Pca2_1 HfO2 (110) slab in vacuum (8 cation layers), uncapped slab with 1×2 periodicity, polar axis ∥ c
functional: r2SCAN+rVV10
remark: not checked against measurements
film-center polar displacement along the bulk polar direction divided by the bulk polar displacement: 96 %
magnitude of the in-plane relative cation–anion displacement in the middle of the slab: 0.277 Å
mid-film cation–anion polar displacement (out-of-plane magnitude): 0.000 Å

free-standing α-Al2O3(11-20) slab (corundum, R-3c) with 6 cation layers, Miller indices refer to a 4.8 × 4.8 × 13.0 Å cell, 1 O per 36 Å² cell on each surface replaced by 2 F each
functional: PBEsol on r2SCAN+rVV10 geometries
remark: not checked against measurements
E_surf (mean of both faces, relative to the crystal and free HF and H2O at 0 K): 0.81 J/m²
energy relative to the bulk α (corundum, R-3c) phase and free HF and H2O at 0 K: 150.1 meV per cation
total-energy change per oxygen atom of the bare film replaced by 2 F, with uptake of HF and release of H2O (exothermic if negative): -2.981 eV
magnitude of the vacuum-level offset between the two faces: 0.00 eV

TiZrPb2O6 (R3m), Cu-on-Ti substitution
functional: r²SCAN
remark: this charge state isn't settled
shortest Cu–O bond length, q = -3: 1.84 Å
distance of the Cu atom from the lattice site, charge -3: 0.93 Å

4H-SiC, Ir-on-C substitution, 4H phase, carbon k position, q = +1, orientation-averaged, no scattering by free electrons or holes
functional: r2SCAN + T-matrix and Boltzmann transport
remark: this method missed its lab check on dopants that give free carriers; the defect's scattering is probably a little low; rough, as it's largely extrapolated to long waves
lattice thermal conductivity κL (300 K, 1e21 defects/cm³): 33.2 W/(m·K)

amorphous In2O3, O atom (bonded to 4 In at 2.05 to 2.28 Å), defect-free, quenched sample 2
functional: r2SCAN with semicore states
remark: such values missed their lab check; a learned potential made the glass
oxygen-17 quadrupolar coupling C_Q: -2.22 MHz

AlN (P63mc), substitutional Te on the N site at the (10-10) IDB*, charge state +1
functional: HSE06 on r2SCAN geometries
remark: not checked against measurements
segregation energy at the site closest to the fault plane (negative = bound): 0.192 eV
minimum segregation energy among sites near the fault, negative if attractive: -0.112 eV

A15 IrV3, structure optimized with r2SCAN
functional: r²SCAN
product of bulk resistivity and electron mean free path, ρ₀λ, for constant mean free path: 13.8 ×10⁻¹⁶ Ω m²

antipolar orthorhombic HfO2 (Pbca) with 3.12 cat.% La, 3.12 cat.% Gd and charge-compensating oxygen vacancies (1.56% of O sites), fully relaxed, single Hf30LaGdO63 SQS
functional: GGA-PBEsol
remark: not checked against measurements
energy above the polar orthorhombic phase (Pca2_1): -14.7 meV per formula unit

diamond-cubic Ge (Fd-3m), Si on Ge's site, neutral
functional: r2SCAN + T-matrix
remark: not checked against measurements
frequency of resonant phonon scattering: 3.7 THz

reaction intermediate for Si–O bond cleavage by H2PO4⁻ in the SiO2 cluster model Si(OSiH3)2F-OSiH3 in aqueous solution, 3 further explicit waters, etchant at 1 mol/L, associative path; at this point: adduct
functional: B3LYP-D4/C-PCM
Si(central)–O(leaving) bond length: 1.679 Å

SrTiO3–BaTiO3 perovskite superlattice with (110) orientation, 2 and 2 cation planes in turn, stress-free, space group Pc, pseudocubic axes a ≤ b
functional: r2SCAN+rVV10
remark: this method missed its lab check; the cell is polar, so this may be a frozen ferroelectric's response; omits the quantum motion that keeps real SrTiO3 non-polar
frequency of the a-polarised soft phonon: 123 cm⁻¹
soft-mode frequency ωs in the b direction: 123 cm⁻¹
soft-mode wavenumber along c: 118 cm⁻¹
fractional soft-mode contribution to ε_ion along a: 0.12
fraction of the b-axis ionic permittivity due to the soft mode: 0.12
proportion of the ionic dielectric response along c arising from the soft phonon: 0.54

a Si dangling bond (backed by three N) near the interface of Si3N4 on the polar faces of Al0.25Ga0.75N, 1.0 Å into the amorphous Si3N4 from interface 2, the N face, (000-1), of Al0.25Ga0.75N against Si3N4, total charge 0, reaction: among the atoms of Si• + HCl, a step that breaks N-Si and Si-H and forms N-H and Si-Cl
functional: r²SCAN
remark: one path at one site in one model; not checked against measurements
ΔEIS vs. DB⁰ + HCl(g): -0.02 eV
asymptotic reaction energy (separated reactants to separated products): 0.76 eV

reaction Mo((CH3)3CNH)(NH3)* → Mo((CH3)3CNH)(NH2)* + H* on Mo/N-terminated β-Mo2N(001)
functional: optB88-vdW//rev-vdW-DF2
remark: the same calculation in rev-vdW-DF2 missed its lab check; the program warned about an electronic state
activation energy (Ea) relative to the adsorbed reactant state: 0.58 eV

otherwise Cl-terminated Si(001)-2×1, band of the Si-Cl stretch of Cl bonded to Si (one mode per cell) at the reacting site after the step AsCl3(g) → AsCl2* + Cl* (at the two atoms of one dimer (bare Si and bare Si)), simulation cell of 2.4 nm²
functional: GGA-PBEsol
remark: not checked against measurements; the product may have lower forms; rough, from few k-points
IIR per cell (in-plane, x + y): 35 km/mol

amorphous 5:1:3 indium-gallium-zinc oxide, In atom (bonded to 6 O; 3.91 Å from the defect) at interstitial H (charge +1; as a hydroxyl; nearest metals In at 2.3 Å, In at 2.5 Å, In at 2.6 Å, Ga at 2.6 Å and In at 3.2 Å)
functional: HSE06 on r2SCAN geometries
remark: such values missed their lab check, which had only other elements; a learned potential made the glass
¹¹⁵In quadrupole coupling C_Q (eQV_zz/h): -108 MHz

amorphous SiO2 with 4.1 OH/nm², band of the C-C stretch of CH bonded to two C (mixed with the skeletal bend at CH bonded to two C; bend of CH bonded to two C; the 4th highest in wavenumber of 4 such; one mode per cell) at the reacting site after the step O-H* + SiPh(OMe)3 → O-SiPh(OMe)2* + MeOH, simulation cell of 1.5 nm²
functional: r2SCAN+rVV10
remark: one small patch, and a learned potential made the glass; the product may have lower forms
⟨d⟩ of the stretching bonds: 1.392 Å
longitudinal Cartesian force constant between the bonded atoms: 32.4 eV/Å²
band composition (share of the assigned motion): 38 %

intermediate 2 of the aqueous Si(OH)2F-OSi(OH)3 + H3PO4 reaction (Si-O bond breaking, cluster model of SiO2), 3 further explicit waters, etchant at 1 mol/L, associative path; at this point: adduct
functional: ωB97M-V/SMD//B3LYP-D4
Wiberg bond index of the Si–O bond to the leaving group: 0.38
intrinsic atomic orbital (IAO) charge on the Si center: 1.94 e
IAO atomic charge on the departing O atom: -0.87 e

Co (P63/mmc), cleavage through a sheet of Ti on Co sites in the (0001) plane, 4.78 Ti per nm² or 1 per 4 primitive cells of the plane, neutral cell, cut between atomic planes 1.98 Å apart
functional: GGA-PBEsol
remark: this method missed its lab check
segregation energy per Ti atom from the bulk to the relaxed fracture surface (negative for an embrittler): -0.14 eV
relative change in relaxed work of separation with respect to the pure crystal: -2.2 %

LiPt3B (P-62m), r2SCAN structure
functional: HSE06 + Boltzmann transport with a constant relaxation time
remark: the same calculation in r2SCAN missed its lab check on Hall coefficients for a constant mean free path; so anisotropic that a polycrystal's value can lie far from the mean
ordinary Hall coefficient for B ∥ a and ωcτ ≪ 1 at 295 K (RH < 0 for electrons): 1.14 ×10⁻¹⁰ m³/C
ordinary weak-field Hall coefficient at 295 K with the field along the c axis (negative for electron-like carriers): -5.24 ×10⁻¹⁰ m³/C
low-field ordinary Hall constant at 295 K, averaged over field directions (positive if hole-like): -0.989 ×10⁻¹⁰ m³/C

amorphous Si3N4 surface with 4.3 NH2 nm⁻² and 4.3 NH nm⁻², reaction N-H* + HfCl4 → N-HfCl3* + HCl at a full inhibitor layer of 1,2-ethanedithiol (bound by ethanedithiol + NH2* → C2H5S2* + NH3; 3.4 per nm²), 1.16 nm² surface unit cell, gas-phase pressure of 10 Pa
functional: transition-state theory on rev-vdW-DF2//r2SCAN+rVV10
remark: not checked against measurements; from a constrained structure, not a true saddle; its edge-sharing tetrahedra may be unusually reactive; one patch of a glass that a learned potential made; the reference layer relaxed to a lower form; the slab has a lower form; with estimated vibrations
log10 of the site-normalised net rate (s⁻¹) at 150 °C, parallel reactions not considered: -11.8
log10 of the site-normalised net rate (s⁻¹) at 250 °C, parallel reactions not considered: -9.8
log10 of the site-normalised net rate (s⁻¹) at 350 °C, parallel reactions not considered: -8.5

an isolated pair of neutral Be and Si atoms, lowest electronic state found, relative to the separate atoms
functional: scalar-relativistic PBE0
remark: not checked against measurements
interatomic potential at 0.05 Å: 11511.7 eV
interatomic potential at 0.07 Å: 7363.2 eV
interatomic potential at 0.1 Å: 4394.5 eV
interatomic potential at 0.125 Å: 3090.9 eV
interatomic potential at 0.15 Å: 2280.1 eV
interatomic potential at 0.2 Å: 1380.7 eV

gas-phase reaction InMe3(py) → InMe3 + pyridine, py: pyridine
functional: a collision-limit estimate on ωB97M(2)//PBE0-D3(BJ)
remark: not checked against measurements
common logarithm of an upper bound on the high-pressure-limit rate constant in s⁻¹ at 200 °C: 9.7
common logarithm of an upper bound on the high-pressure-limit rate constant in s⁻¹ at 300 °C: 11.1
common logarithm of an upper bound on the high-pressure-limit rate constant in s⁻¹ at 400 °C: 12.1

atomic H adsorbed on Si-terminated ZrSi2(021) (axes c < a < b)
functional: rev-vdW-DF2
d_min(H–Si), adsorbate H to surface Si: 1.56 Å
d_min(H–Zr), adsorbate H to surface Zr: 2.31 Å

an isolated pair of neutral Te and Pt atoms, lowest electronic state found, relative to the separate atoms
functional: scalar-relativistic ωB97M-V
remark: not checked against measurements
interatomic potential at 0.9 Å: 516.2 eV
interatomic potential at 1 Å: 326.7 eV
interatomic potential at 1.1 Å: 209.5 eV